First-principles data

r2SCAN meta-GGA predicts that Ba5Sr2Nb3O15 (space group I4, tetragonal) has an E_form of -3.08 eV atom⁻¹. r2SCAN meta-GGA predicts that Sr3Ag4In7 (space group C2/m, monoclinic) has an E_form of -0.39 eV atom⁻¹. r2SCAN meta-GGA predicts that BaAgGa2Sn (space group Imm2, orthorhombic) has an interband ε2 at 0.5 eV of 74, an interband ε2 at 0.75 eV of 39, an interband ε2 at 1 eV of 27, an interband ε2 at 1.25 eV of 17, an interband ε2 at 1.5 eV of 20 and an interband ε2 at 2 eV of 16. r2SCAN meta-GGA predicts that Pd12Cu3In (space group P4/mmm) has a C11 of 208 GPa, a C12 of 155 GPa, a C13 of 158 GPa, a C33 of 207 GPa, a C44 of 68.8 GPa and a C66 of 66.2 GPa. r2SCAN+U shifted to the HSE06 gap predicts that Ba2NbWO6 (space group Fm-3m, cubic) has a n(0) of 2.82, an electronic dielectric constant of 7.92, an index of refraction at 589 nm of 1.32, a threshold energy for direct absorption of 1 per micrometer of 1.59 eV, a theoretical onset–gap separation (E_onset − E_gap) of 1.24 eV and a threshold energy for direct absorption of 10 per micrometer of 1.67 eV. r2SCAN meta-GGA predicts that ordered Mn3Ge0.5Si0.5 (space group P4/mmm, tetragonal) has a site-projected magnetic moment of Ge of -0.07 Bohr magnetons and a site-projected magnetic moment of Si of 0.06 Bohr magnetons. r2SCAN meta-GGA predicts that Ag4Se (space group I4/m, tetragonal) has an E_form of 0.00 eV atom⁻¹. r2SCAN meta-GGA gives CsHfON (space group Pca21, orthorhombic) a density of states effective mass for electrons of 3.2 m₀, a Nc at 300 K of 1.4e+20 cm^-3, an energy separation to the next conduction band of 0.01 eV, an effective mass of holes of 4.3 m₀, a hole DOS effective mass of 5.7 m₀ and an effective density of states for holes at T = 300 K of 3.4e+20 cm^-3.